DFT results

Formula, Space group, System, Theory, Remark, Result, experiment
WSeO₆, P2₁, on the lattice of WMoO6, r2SCAN, -, calculated band gap 0.65 eV, -
Co2PtNi5, P4/mmm, -, PBEsol, -, net magnetic moment 0.92 μB/atom, -
Sc₆HgAlC₂, P4/mmm, -, SCAN, -, calculated band gap 0.00 eV, -
AlN, -, +0.8% biaxial strain in the (10-10) plane, LDA, -, mean electronic relative permittivity 4.553, unstrained AlN (P63mc): electronic permittivity = 4.6
YGa3Al2N6, Cm, -, rev-vdW-DF2, -, mean electron effective mass 0.21 m_e, -
Fe₂Co₅Ni, P4/mmm, -, MS2, -, volume 11.0 Å³/atom, -
hexagonal ZnSe, -, -, PBE, -, lowest optical phonon at the zone centre (negative if imaginary) 52.53 cm⁻¹, -
In3GaP4, P-43m, on the lattice of In3GaAs4, PET-OMAD-S (machine-learned potential), -, longitudinal speed of sound in a polycrystal 4.433 km/s; transverse speed of sound in a polycrystal 2.739 km/s; elastic Debye temperature 300.5 K, -
ZrC2O6, C222, at 1.5 GPa, PBEsol, -, volume 12.2 Å³/atom, -
Hg₅S₂Se₂Te, I4̄m2, -, Stillinger-Weber (force field), -, lowest optical phonon at the zone centre (negative if imaginary) 35.28 cm⁻¹, -
kyawthuite (BiSbO4), C2/c, +3.6% shear strain between [010] and [001], MACE-MPA-0 (machine-learned potential), -, energy relative to the unstrained cell 5.135 meV/atom; shear stress 3.264 GPa, -
Ta2NbGe6, C222, -, revPBE, -, density of states within about 0.2 eV of the Fermi level 0.400 states/eV per atom, -
LiBS2, R3m, -, MACE-MPA-0 (machine-learned potential), doubtful: the cell is unstable against strain in DFT, elastic constant C11 64.40 GPa; elastic constant C12 63.46 GPa; elastic constant C13 36.19 GPa; elastic constant C33 133.1 GPa; elastic constant C44 15.88 GPa, -
Ta₃VO₁₀, Pm, -, PBE, -, shortest distance from O to its first shell of neighbours 1.608 Å; longest distance from O to its first shell of neighbours 2.205 Å, -
Sn3SiO8, C2/m, -, PBEsol, -, density 6.444 g/cm³; mean distance to the nearest neighbour 1.903 Å; lattice constant a 9.126 Å; lattice constant b 6.181 Å; lattice constant c 4.680 Å; β of the conventional cell 90.09 °, -
CSi₉, Cm, -3.6% uniaxial strain along [001], PW91, -, density of states within about 0.2 eV of the Fermi level 0.041 states/eV per atom, -
Ge11C, P3m1, +1.6% biaxial strain in the (0001) plane, r2SCAN, -, lattice constant a 3.970 Å; lattice constant c 19.03 Å; density 5.183 g/cm³; mean distance to the nearest neighbour 2.359 Å; shortest distance from C to its first shell of neighbours 1.987 Å; longest distance from C to its first shell of neighbours 1.987 Å, -
VNbSe4, Cmmm, +2% biaxial strain in the (001) plane, LDA, -, density of states within about 0.2 eV of the Fermi level 0.779 states/eV per atom; largest spin moment on one atom 0.000 μB, -
TiTaCo₆, P4/mmm, +1.2% uniaxial strain along [100], SCAN, -, density of states within about 0.2 eV of the Fermi level 0.672 states/eV per atom, -
WOSe, P6̄m2, -4.5% uniaxial strain along [0001], rev-vdW-DF2, -, volume 15.1 Å³/atom, -
NbS₂, R3m, at 8 GPa, PBEsol, doubtful: it includes the strain energy of another functional's geometry, enthalpy relative to the trigonal prismatic (2H) structure -13.88 meV/atom, -
PbGe, F4̄3m, on the lattice of SnGe, PBEsol, -, mean distance to the nearest neighbour 2.645 Å; mean distance from the Pb site to its 4 nearest neighbours 2.645 Å, -
BaNiOSe, Cmcm, -, PBE, -, volume 20.3 Å³/atom, -
Pt₃Au, Pm3̄m, on the lattice of Ni3Au, PBEsol, without LO-TO splitting, highest zone-center phonon frequency 323 cm-1, -